First-principles data

tetragonal BiSr4AsO (I4mm) was studied in strained cells' levels (r2SCAN, without spin-orbit coupling), where its CBM deformation potential E_def equals 2.8 eV.